Calculated properties

With r2SCAN+rVV10, we obtain for As4S10 in I-43m (no spin) a density of 1.97 g/cm³ and a cohesive energy of 2.90 eV/atom.
Calculations on Hg4TaCl6 in #12 with r2SCAN+rVV10 yield a lowest plasma energy ħω_p over all polarisations of 0.46 eV, a solar absorptance αs (flat surface) of 46 %, a quasi-static Q_LSPR (−ε1/ε2) at 633 nm of 0.61, a reflectance R at λ = 633 nm of 57 %, a visible light transmittance of a film 10 nm thick of 85 % and a polarization contrast in reflectance at 633 nm of 56 points.